When a short-circuited Pt(001)/BaTiO3(001)/Pt(001) capacitor with a tetragonal P4mm film (9 cation planes thick, ending in TiO2, fcc Pt strained to fit the film, abrupt single-domain model, polarity named as it started) is calculated with r2SCAN+rVV10 (remark: not checked against measurements; the film is so thin that its interfaces distort its middle; the film lost most of its polarization as it relaxed), the out-of-plane strain in the film's middle (relative to the bulk at the same in-plane lattice) is -1.6 %.